According to DD-r2SCANH, MgY2Te4 (R-3m) has a calculated E_g of 2.02 eV.